{"compound": "HfSiO4", "space_group": "I41/amd", "system": "Mn on Hf's site, charge +2, spin 5/2, about Cs symmetry, nucleus: Mn with 6 O at 1.85 to 2.07 Å, part of the defect and with the most spin", "method": "PBEsol on HSE06 geometries", "remark": "transition-metal guests' couplings missed their lab check; the orbital term is left out, and may be large", "isotropic ⁵⁵Mn HFC a_iso [MHz]": -80.2, "axial hyperfine constant b(⁵⁵Mn) (A∥ = A_iso + 2b) [MHz]": 2.44}
{"compound": "wurtzite GaN", "space_group": "P63mc", "system": "Al on Ga's site next to Mn on Ga's site, charge -1, spin 5/2, about C1 symmetry, nucleus: Mn with 4 N at 2.07 to 2.08 Å, part of the defect and with the most spin", "method": "HSE", "remark": "transition-metal guests' couplings missed their lab check; the orbital term is left out, and may be large", "isotropic ⁵⁵Mn HFC a_iso [MHz]": -108, "axial hyperfine constant b(⁵⁵Mn) (A∥ = A_iso + 2b) [MHz]": 0.24}